Calculated properties

RPBE//rev-vdW-DF2 predicts that the reaction tmm* + O* → CH2C(CH)CH2* + OH* on Ru(0001) (tmm: trimethylenemethane) has an E_act vs. separately adsorbed reactants of 1.97 eV.

r²SCAN+rVV10//rev-vdW-DF2 predicts that the reaction Mo((CH3)3CN)2Cl2* + Zn* → Mo((CH3)3CN)2Cl* + ZnCl* on Mo(110) (remark: the same calculation in rev-vdW-DF2 missed its lab check) has an E_act vs. separately adsorbed reactants of 0.60 eV.